Q: What does PBEsol give for BaCaLa₂Cu in P4/mmm, tetragonal (remark: without LO-TO splitting)?
A: The top zone-centre optical mode is 207 cm^-1.